DFT results

Within PBEsol, Sc5HfN6 in C2/m, No. 12 (remark: without LO-TO splitting) is found to have a highest Γ-point phonon frequency of 638 1/cm.

Ru3Pt2Ag in Cm, No. 8 was studied in PBEsol (remark: without LO-TO splitting), where its highest Γ-point phonon frequency equals 235 1/cm.

Within PET-OMat-S (machine-learned potential), Cd3Hg2S2Te3 in Cm, No. 8 (remark: without LO-TO splitting) is found to have a highest Γ-point phonon frequency of 248 1/cm.

Within MACE-MPA-0 (machine-learned potential), Na2ScO6I in R-3, No. 148 (remark: without LO-TO splitting) is found to have a highest Γ-point phonon frequency of 732 1/cm.

Nb5Pd4Au in P4/mmm, No. 123 was studied in PET-OMAD-S (machine-learned potential) (remark: without LO-TO splitting), where its highest Γ-point phonon frequency equals 210 1/cm.

Within PET-OMat-S (machine-learned potential), LaSnSe in P4/nmm, No. 129 (remark: without LO-TO splitting) is found to have a highest Γ-point phonon frequency of 151 1/cm.

Within SevenNet-0 (machine-learned potential), HfCo2B2 in I4/mmm, No. 139 (remark: without LO-TO splitting) is found to have a highest Γ-point phonon frequency of 627 1/cm.

Cu2HgGeS2Te2 in Fmm2, No. 42 was studied in PBEsol (remark: without LO-TO splitting), where its highest Γ-point phonon frequency equals 306 1/cm.

Within PBEsol, SrCu3Ge2 in C2/m (remark: without LO-TO splitting) is found to have a highest Γ-point phonon frequency of 253 1/cm.

Within SevenNet-l3i5 (machine-learned potential), SrCuO6I in P312, No. 149 (remark: without LO-TO splitting) is found to have a highest Γ-point phonon frequency of 637 1/cm.

WV2IrO8 in Imm2, No. 44 was studied in MACE-MPA-0 (machine-learned potential) (remark: doubtful: it relaxed to a cell whose proportions differ from the given one's by over 8%; without LO-TO splitting), where its highest Γ-point phonon frequency equals 710 1/cm.

Within PET-OMat-S (machine-learned potential), ScHfNi in Pnma, No. 62 (remark: without LO-TO splitting) is found to have a highest Γ-point phonon frequency of 224 1/cm.

Within rVV10, ZrReSe4 in C2/m, No. 12 (remark: without LO-TO splitting) is found to have a highest Γ-point phonon frequency of 267 1/cm.

HfTaAu in P4/nmm, No. 129 was studied in PBEsol (remark: without LO-TO splitting), where its highest Γ-point phonon frequency equals 172 1/cm.

Nb6Mo5Mn in Immm, No. 71 was studied in PBEsol (remark: without LO-TO splitting), where its highest Γ-point phonon frequency equals 262 1/cm.

Ca2NiCuSn4 in Amm2, No. 38 was studied in PBEsol (remark: without LO-TO splitting), where its highest Γ-point phonon frequency equals 243 1/cm.

Within PBEsol, ScPt2In in P4/mmm, No. 123 (remark: without LO-TO splitting) is found to have a highest Γ-point phonon frequency of 297 1/cm.

Cd3Zn2SSe4 in R3m, No. 160 was studied in PBEsol (remark: without LO-TO splitting), where its highest Γ-point phonon frequency equals 286 1/cm.

Y3IrO in Cmcm, No. 63 was studied in SevenNet-l3i5 (machine-learned potential) (remark: without LO-TO splitting), where its highest Γ-point phonon frequency equals 313 1/cm.

Within MACE-MPA-0 (machine-learned potential), Mg3AgCu2 in P4/mmm, No. 123 (remark: without LO-TO splitting) is found to have a highest Γ-point phonon frequency of 247 1/cm.

Within PET-OMAD-S (machine-learned potential), Nb4GaC2P in P-6m2, No. 187 (remark: without LO-TO splitting) is found to have a highest Γ-point phonon frequency of 624 1/cm.

Ti6Bi2P in P-62m, No. 189 was studied in PBEsol (remark: without LO-TO splitting), where its highest Γ-point phonon frequency equals 444 1/cm.

Sc5GeS4 in I4/m was studied in PET-OMat-S (machine-learned potential) (remark: without LO-TO splitting), where its highest Γ-point phonon frequency equals 297 1/cm.

Within PBEsol, Ru5Pt2 in Immm (remark: without LO-TO splitting) is found to have a highest Γ-point phonon frequency of 220 1/cm.

CaSc2In3 in P4/mmm, No. 123 was studied in PBEsol (remark: without LO-TO splitting), where its highest Γ-point phonon frequency equals 194 1/cm.

Nb3WCN3 in P3m1 was studied in MACE-MPA-0 (machine-learned potential) (remark: without LO-TO splitting), where its highest Γ-point phonon frequency equals 539 1/cm.

Within PBEsol, Ba5Ga2Bi5 in C2/m (remark: without LO-TO splitting) is found to have a highest Γ-point phonon frequency of 169 1/cm.

Ca4Zn2Al in R-3m, No. 166 was studied in PBEsol (remark: without LO-TO splitting), where its highest Γ-point phonon frequency equals 227 1/cm.

Within MACE-MPA-0 (machine-learned potential), In2AlNAs2 in I-4m2, No. 119 (remark: without LO-TO splitting) is found to have a highest Γ-point phonon frequency of 407 1/cm.

ZrGeSSe3 in Cmc2_1, No. 36 was studied in rVV10 (remark: without LO-TO splitting), where its highest Γ-point phonon frequency equals 383 1/cm.

NbCuAl in I4mm, No. 107 was studied in PBEsol (remark: without LO-TO splitting), where its highest Γ-point phonon frequency equals 319 1/cm.

Within MACE-MPA-0 (machine-learned potential), Ga3Al2As2Sb3 in I-4m2, No. 119 (remark: without LO-TO splitting) is found to have a highest Γ-point phonon frequency of 308 1/cm.